First-principles data

formula, symmetry, functional, ΔEf [eV per atom]
La2Cu2AsP, "C2/m, No. 12", PBEsol, -1.00